According to PBEsol ΔSCF on r2SCAN+rVV10 geometries, an O atom (in C5H14NOSn; bonded to H and Sn, and to Zn of the surface; donating an H bond to O) of the adsorbed product of the step O-Sn(iPr)(NMe2)2* + H2O → O-Sn(iPr)(NMe2)(OH)* + HNMe2 (earlier: Sn(iPr)(NMe2)3 binds at O-H and loses NMe2 as HNMe2) on hydroxylated w-ZnO(0001) with a bridging OH coverage of 5.6 nm⁻² (adsorption density 0.92 nm⁻²) (remark: its lab check passed, but had no case like this; the slab has an unscreened polarization field; the slab's own field lowers the top's lines by roughly 0.2 eV against the substrate's; the product may have lower forms) has a core-level O 1s binding energy (from the vacuum level of the adsorbate-free surface, calibrated to one measured line) of 534.53 eV and a core-level O 1s binding-energy shift (relative to the substrate's own line) of 1.01 eV. According to r2SCAN ΔSCF on r2SCAN+rVV10 geometries, a surface O atom (bonded to H and Sn, and to Ga of the adsorbate; donating an H bond to O; 0.1 Å above the adsorbate-free surface's top heavy atom) beside the adsorbed product of the step O-H* + GaEt3 → O-GaEt2* + C2H6 on hydroxylated rutile SnO2(110), with 4.7 terminal OH and 4.7 bridging OH per nm² (coverage 0.78 per nm²) (remark: its lab check passed, but had no case like this; the product may have lower forms) has a core-level O 1s binding energy (from the vacuum level of the adsorbate-free surface, calibrated to one measured line) of 537.18 eV, a core-level O 1s binding-energy shift (relative to the substrate's own line) of 1.18 eV, an initial-state part of the O 1s shift (relative to the substrate's own line) of 0.26 eV and a final-state (screening) part of the O 1s shift (relative to the substrate's own line) of 0.92 eV. At the HSE06 ΔSCF on r2SCAN+rVV10 geometries level, an O atom (bonded to H and C, and to Si of the surface) of intact adsorbed EtOH on bare 4H-SiC(11-20) (coverage 0.93 per nm²) (remark: at best metastable, as a reacted form is lower) shows a core-level O 1s binding energy (from the vacuum level of the adsorbate-free surface, calibrated to one measured line) of 539.13 eV. According to r2SCAN ΔSCF on r2SCAN+rVV10 geometries, a surface O atom (bonded to Hf, and to Zr of the adsorbate; 0.3 Å above the adsorbate-free surface's top heavy atom) beside the adsorbed product of the step O-H* + O-Zr(NMe2)3* → (O)2Zr(NMe2)2* + HNMe2 (earlier: Zr(NMe2)4 binds at O-H and loses NMe2 as HNMe2) on hydroxylated (-111) face of monoclinic-phase HfO₂ bearing 2.3 terminal and 2.3 bridging OH groups per square nanometer (adsorption density 0.76 nm⁻²) (remark: its lab check passed, but had no case like this; the product may have lower forms) has a core-level O 1s binding energy (from the vacuum level of the adsorbate-free surface, calibrated to one measured line) of 534.03 eV, a core-level O 1s binding-energy shift (relative to the substrate's own line) of -1.17 eV, an initial-state part of the O 1s shift (relative to the substrate's own line) of -1.17 eV and a final-state (screening) part of the O 1s shift (relative to the substrate's own line) of 0.00 eV. According to r2SCAN ΔSCF on r2SCAN+rVV10 geometries, a surface O atom (bonded to 2 Zr, and to Mg of the adsorbate; level with the adsorbate-free surface's top heavy atom) beside intact adsorbed MgCp2 on pristine monoclinic ZrO₂(-111) (adsorption density 0.75 nm⁻²) (remark: its lab check passed, but had no case like this; partly dissociated, with a bond stretched by over 18%) has a core-level O 1s binding energy (from the vacuum level of the adsorbate-free surface, calibrated to one measured line) of 534.68 eV, a core-level O 1s binding-energy shift (relative to the substrate's own line) of -0.47 eV, an initial-state part of the O 1s shift (relative to the substrate's own line) of -0.71 eV and a final-state (screening) part of the O 1s shift (relative to the substrate's own line) of 0.24 eV. According to RPBE ΔSCF on r2SCAN+rVV10 geometries, an O atom (bonded to P, and to Ru of the surface) of intact adsorbed BuPO3H2 on Ru(0001), with a quarter layer of O in hcp hollows (2×2) (coverage 0.57 per nm²) (remark: its lab check passed, but had no case like this) has a core-level O 1s binding energy (from the Fermi level, calibrated to one measured line) of 531.07 eV. According to r2SCAN ΔSCF on r2SCAN+rVV10 geometries, a surface O atom (bonded to H and 2 Al; donating an H bond to O; 2.5 Å below the adsorbate-free surface's top heavy atom) beside the adsorbed product of the step O-H* + Si2Cl6 → O-Si(SiCl3)Cl2* + HCl (SiCl3 = trichlorosilyl) on amorphous Al₂O₃ surface with OH at an areal density of 7.2 nm⁻² (adsorption density 0.90 nm⁻²) (remark: its lab check passed, but had no case like this; one small patch, and a learned potential made the glass; the surface is metastable, as it has a lower form; the product may have lower forms) has a core-level O 1s binding energy (from the vacuum level of the adsorbate-free surface, calibrated to one measured line) of 537.66 eV, a core-level O 1s binding-energy shift (relative to the substrate's own line) of 1.63 eV, an initial-state part of the O 1s shift (relative to the substrate's own line) of 1.24 eV and a final-state (screening) part of the O 1s shift (relative to the substrate's own line) of 0.39 eV. At the HSE06 ΔSCF on r2SCAN+rVV10 geometries level, a surface O atom (bonded to H and Ga, and to Zn of the adsorbate; donating an H bond to O; level with the adsorbate-free surface's top heavy atom; one of 3 alike) beside the adsorbed product of the step O-H* + ZnEt2 → O-ZnEt* + C2H6 on GaN(0001) with H₂O adsorbed on a quarter of the first-layer Ga atoms and OH on all the others (adsorption density 0.95 nm⁻²) (remark: its lab check passed, but had no case like this; the slab has an unscreened polarization field; the surface is metastable, as it has a lower form; the slab's own field lowers the top's lines by roughly 0.2 eV against the substrate's; the product may have lower forms) shows a core-level O 1s binding energy (from the vacuum level of the adsorbate-free surface, calibrated to one measured line) of 536.29 eV. According to r2SCAN ΔSCF on r2SCAN+rVV10 geometries, an O atom (bonded to Mo, and to Ti of the surface) of intact adsorbed MoO2Cl2 on hydroxylated anatase TiO2(001), with 4.7 terminal OH per nm² (coverage 0.78 per nm²) (remark: its lab check passed, but had no case like this; the real surface's full reconstruction is left out) has a core-level O 1s binding energy (from the vacuum level of the adsorbate-free surface, calibrated to one measured line) of 536.85 eV, a core-level O 1s binding-energy shift (relative to the substrate's own line) of 1.20 eV, an initial-state part of the O 1s shift (relative to the substrate's own line) of 0.95 eV and a final-state (screening) part of the O 1s shift (relative to the substrate's own line) of 0.25 eV. At the r2SCAN ΔSCF on r2SCAN+rVV10 geometries level, a surface O atom (bonded to 3 La, and to Al of the adsorbate; 0.3 Å below the adsorbate-free surface's top heavy atom) beside the adsorbed product of the step O-AlMeCl* + H2O → O-AlCl(OH)* + CH4 (earlier: AlMe2Cl monomer binds at O-H and loses Me as CH4) on hydroxylated (0001) surface of hexagonal La₂O₃ with 10.0 OH groups per nm² (adsorption density 0.83 nm⁻²) (remark: its lab check passed, but had no case like this; one of several forms of this termination; the surface is metastable, as it has a lower form; the product may have lower forms; a little less sure, as it converged slowly) shows a core-level O 1s binding energy (from the vacuum level of the adsorbate-free surface, calibrated to one measured line) of 532.82 eV. According to r2SCAN ΔSCF on r2SCAN+rVV10 geometries, a surface O atom (bonded to H and Si, and to Hf of the adsorbate; level with the adsorbate-free surface's top heavy atom; one of 2 alike) beside intact adsorbed HfCl4 on OH/Si(111) (1 ML, atop) (adsorption density 0.87 nm⁻²) (remark: its lab check passed, but had no case like this; an idealized termination) has a core-level O 1s binding energy (from the vacuum level of the adsorbate-free surface, calibrated to one measured line) of 537.15 eV. At the r2SCAN ΔSCF on r2SCAN+rVV10 geometries level, a surface O atom (bonded to 2 H and 3 Mg; donating 2 H bonds to O; 0.3 Å above the adsorbate-free surface's top heavy atom) beside reacted WF6 (split into F5OW (with O from the slab, with no bond to the surface) and F (on Mg)) on MgO(111) after surface hydroxylation, with 13.1 OH/nm² in bridging positions (adsorption density 1.09 nm⁻²) (remark: its lab check passed, but had no case like this; other products may be lower) shows a core-level O 1s binding energy (from the vacuum level of the adsorbate-free surface, calibrated to one measured line) of 536.44 eV, a core-level O 1s binding-energy shift (relative to the substrate's own line) of 4.21 eV, an initial-state part of the O 1s shift (relative to the substrate's own line) of 3.28 eV and a final-state (screening) part of the O 1s shift (relative to the substrate's own line) of 0.93 eV.